Simulation summary

Be₂Ta (space group Fd3̄m, #227), P = 9 GPa by PET-OMAD-S (machine-learned potential) (remark: without LO-TO splitting) -> top zone-centre optical mode 658 cm⁻¹